Task: estimate the r2SCAN result for VPd2 [Immm, orthorhombic] ((010) in-plane biaxial strain of +2%).
Answer: DOS within ~0.2 eV of EF 0.829 states/eV per atom, average electron speed at the Fermi level 3.879 10⁵ m/s, strain energy Es 5.161 meV per atom and average in-plane normal stress (+ tensile, − compressive) 2.852 GPa

Task: estimate the HSE06 result for NaNiO2 [P2/c, monoclinic] (lattice fixed to that of NaMnO2).
Answer: magnetization M 0.0 μB/atom

Task: estimate the r2SCAN result for AgZnNbO4 [I-4, tetragonal] ((001) in-plane biaxial strain of -0.75%).
Answer: mean atomic volume 16 Å3/atom

Q: What does LDA give for NiAs-type BaO [P63/mmc] (-3% biaxial strain in the (10-10) plane, other dimensions held)?
A: The strain energy Es is 23.64 meV per atom and the average in-plane normal stress (+ tensile, − compressive) is -6.933 GPa.

Task: estimate the HSE06+BSE result for LiYTi2O6 [R3, rhombohedral] (+1% uniaxial strain parallel to [11-20]).
Answer: lowest direct exciton binding energy 0.646 eV, excitation energy of the lowest-lying bright excitonic state 4.261 eV and RI at 589 nm (incl. excitons) 2.405

Task: estimate the HSE06 result for Cu2HgSiSeS2Te [Cm, monoclinic] (+2% uniaxial strain parallel to [001]).
Answer: CBM effective mass 0.16 m0

Q: What does PBEsol give for Zn2GaAl3O8 [Cm]?
A: The CBM effective mass is 0.30 m0.

Q: What does HSE06 give for Li3NbS2Se2 [Cmm2, orthorhombic] ((100) in-plane biaxial strain of -1.6%)?
A: The mean atomic volume is 29 Å3/atom.

Q: What does LDA give for SnBr2 [Pnma, orthorhombic] (-3% uniaxial strain parallel to [001])?
A: The strain energy Es is 1.049 meV per atom and the σ (uniaxial, tension positive) is -0.402 GPa.

Q: What does HSE06 give for La3TaSe7 [Cmcm, orthorhombic]?
A: The computed Eg (direct) is 1.393 eV.

Task: estimate the rev-vdW-DF2 result for SnPt2S3Se3 [P3m1, trigonal] ((0001) in-plane biaxial strain of -2.4%).
Answer: computed Eg (direct) 0.866 eV

Q: What does SevenNet-0 (machine-learned potential) give for FeIn3 [P42/mnm, tetragonal] (lattice fixed to that of RuIn3)?
A: The Hill shear modulus is 8.39 GPa, the polycrystalline Young's modulus (Hill) is 23.02 GPa, the elastic constant C11 is 40.74 GPa, the elastic constant C12 is 22.34 GPa, the elastic constant C13 is 27.08 GPa and the elastic constant C33 is 33.68 GPa.